Simulation summary

- Ba$_2$InVO$_6$ (P4/mmm, No. 123): DFT (PBEsol) average DOS within approximately ±0.2 eV of the Fermi level 0.082 states/eV per atom
- Sc2C2IBr, sheet: DFT (PBE) average DOS within approximately ±0.2 eV of the Fermi level 0.336 states/eV per atom
- PdNi$_3$Ge$_4$ (Pm, No. 6), uniaxial strain ∥ [100]: -3%, transverse dimensions constant: DFT (PBE) average DOS within approximately ±0.2 eV of the Fermi level 0.322 states/eV per atom
- InBSb$_2$ (R3m, No. 160), at 3 GPa: r2SCAN meta-GGA average DOS within approximately ±0.2 eV of the Fermi level 0.165 states/eV per atom, mean Fermi velocity ⟨v$_F$⟩ 4.408 10⁵ m/s
- bcc iron (Im$\bar{3}$m, No. 229): optB88-vdW average DOS within approximately ±0.2 eV of the Fermi level 0.996 states/eV per atom, mean Fermi velocity ⟨v$_F$⟩ 4.032 10⁵ m/s, near-E$_F$ spin polarization 43.72 %, Voigt–Reuss–Hill shear modulus 88.70 GPa, E$_{Hill}$ 232.3 GPa, elastic constant C$_{11}$ 296.1 GPa [expt.: shear modulus 83 GPa (bcc), Young's modulus 200 GPa (bcc, average), C11 226 GPa (α, 298 K)]
- Hg$_4$CI$_4$ (I4/mmm, No. 139): DFT (PBEsol) average DOS within approximately ±0.2 eV of the Fermi level 0.419 states/eV per atom
- NiCo$_2$Si$_2$ (P3m1, No. 156): LAK average DOS within approximately ±0.2 eV of the Fermi level 0.667 states/eV per atom
- Ge$_2$Bi$_2$Te, 2D form: PW91 average DOS within approximately ±0.2 eV of the Fermi level 0.569 states/eV per atom
- MnFeCoNi (P4mm, No. 99), in the unit cell of MnFePdNi: r2SCAN meta-GGA average DOS within approximately ±0.2 eV of the Fermi level 1.106 states/eV per atom, mean Fermi velocity ⟨v$_F$⟩ 1.969 10⁵ m/s, near-E$_F$ spin polarization -30.69 %, maximum site-projected spin moment 3.878 μ_B
- CdSiSb$_2$ (P3m1, No. 156): DFT-LDA average DOS within approximately ±0.2 eV of the Fermi level 0.434 states/eV per atom, mean Fermi velocity ⟨v$_F$⟩ 4.302 10⁵ m/s
- Cu$_3$PTe$_4$ (I$\bar{4}$2m, No. 121), +2% biaxial strain in (100), no Poisson relaxation: DFT (PBEsol) average DOS within approximately ±0.2 eV of the Fermi level 0.258 states/eV per atom, strain energy per atom 7.581 meV/atom, average of the two in-plane principal stresses (tension taken as positive) 2.409 GPa
- RhCoPt2 (C2/m), +2% uniaxial strain along [001], other dimensions held: DFT (PBE) average DOS within approximately ±0.2 eV of the Fermi level 1.363 states/eV per atom, mean Fermi velocity ⟨v$_F$⟩ 2.998 10⁵ m/s, near-E$_F$ spin polarization -22.62 %, maximum site-projected spin moment 2.020 μ_B
- VS2, sheet, +0.8% biaxial strain in its plane: DFT (PBEsol) (remark: doubtful: a missing or small moment may come from starting with too little spin, or none) average DOS within approximately ±0.2 eV of the Fermi level 0.781 states/eV per atom
- InAu$_2$Sb$_3$ (Imm2, No. 44), in the unit cell of InGa$_2$Sb$_3$: DFT (PBEsol) average DOS within approximately ±0.2 eV of the Fermi level 0.630 states/eV per atom
- IrCoAl2 (P4/mmm), -1% uniaxial strain along [110]: rSCAN average DOS within approximately ±0.2 eV of the Fermi level 0.211 states/eV per atom, mean Fermi velocity ⟨v$_F$⟩ 6.358 10⁵ m/s, near-E$_F$ spin polarization 43.19 %, maximum site-projected spin moment 0.553 μ_B
- AlWN$_2$ (Imm2, No. 44), in the unit cell of VWN$_2$: DFT (PBEsol) average DOS within approximately ±0.2 eV of the Fermi level 0.340 states/eV per atom, mean Fermi velocity ⟨v$_F$⟩ 3.631 10⁵ m/s
- gupeiite (triiron silicide): DFT (PBEsol) (remark: doubtful) average DOS within approximately ±0.2 eV of the Fermi level 0.836 states/eV per atom, near-E$_F$ spin polarization 5.07 %
- VMoN2 (R-3m): rev-vdW-DF2 (remark: doubtful) average DOS within approximately ±0.2 eV of the Fermi level 0.839 states/eV per atom, mean Fermi velocity ⟨v$_F$⟩ 3.828 10⁵ m/s
- VSn$_2$S$_3$Se$_3$ (P3m1, No. 156), -1.2% [1$\bar{1}$00] uniaxial strain: DFT-LDA average DOS within approximately ±0.2 eV of the Fermi level 0.261 states/eV per atom, near-E$_F$ spin polarization 67.06 %, maximum site-projected spin moment 1.106 μ_B
- orthorhombic chromium monoboride, -1% [010] uniaxial strain: r2SCAN meta-GGA average DOS within approximately ±0.2 eV of the Fermi level 0.600 states/eV per atom, mean Fermi velocity ⟨v$_F$⟩ 3.633 10⁵ m/s, strain energy per atom 1.458 meV/atom, applied uniaxial stress (σ > 0 for tension) -5.949 GPa
- 1T-TiSSe (P3m1): LDA (VWN) average DOS within approximately ±0.2 eV of the Fermi level 0.250 states/eV per atom, mean Fermi velocity ⟨v$_F$⟩ 3.553 10⁵ m/s
- LuTiGe (P4/nmm, No. 129): DFT (PBEsol) average DOS within approximately ±0.2 eV of the Fermi level 0.854 states/eV per atom
- Sr2TiZrSe6 (P4/mmm): LAK average DOS within approximately ±0.2 eV of the Fermi level 0.156 states/eV per atom
- Heusler LiAg$_2$In: RPBE average DOS within approximately ±0.2 eV of the Fermi level 0.270 states/eV per atom, mean Fermi velocity ⟨v$_F$⟩ 12.68 10⁵ m/s
- HfMoN2 (P-6m2), -1% biaxial strain in the (0001) plane: r2SCAN meta-GGA average DOS within approximately ±0.2 eV of the Fermi level 0.491 states/eV per atom, strain energy per atom 3.204 meV/atom, average of the two in-plane principal stresses (tension taken as positive) -4.780 GPa
- LaZnTl (P6$_3$/mmc, No. 194): PBEsol+U average DOS within approximately ±0.2 eV of the Fermi level 0.638 states/eV per atom
- hexagonal close-packed ruthenium: DFT (PBE) average DOS within approximately ±0.2 eV of the Fermi level 0.798 states/eV per atom, mean Fermi velocity ⟨v$_F$⟩ 6.562 10⁵ m/s
- Zn$_2$SSe (R$\bar{3}$m, No. 166): DFT (PBE) average DOS within approximately ±0.2 eV of the Fermi level 0.216 states/eV per atom, mean Fermi velocity ⟨v$_F$⟩ 3.816 10⁵ m/s
- NiCd$_2$ZnSe$_4$ (Pm, No. 6): DFT (PBEsol) average DOS within approximately ±0.2 eV of the Fermi level 0.436 states/eV per atom, near-E$_F$ spin polarization -60.41 %, maximum site-projected spin moment 1.264 μ_B
- Nb (Im-3m): DFT (PBE) average DOS within approximately ±0.2 eV of the Fermi level 1.554 states/eV per atom, mean Fermi velocity ⟨v$_F$⟩ 5.496 10⁵ m/s
- CoPtNi$_2$Si$_4$ (Pm, No. 6), -1.2% (001) biaxial strain: DFT (PBEsol) average DOS within approximately ±0.2 eV of the Fermi level 0.272 states/eV per atom, strain energy per atom 3.864 meV/atom, average of the two in-plane principal stresses (tension taken as positive) -4.183 GPa
- CaHfNi$_4$Si$_4$ (C2/m, No. 12), -1% [100] uniaxial strain: DFT (PBEsol) average DOS within approximately ±0.2 eV of the Fermi level 0.586 states/eV per atom, strain energy per atom 0.692 meV/atom, applied uniaxial stress (σ > 0 for tension) -1.594 GPa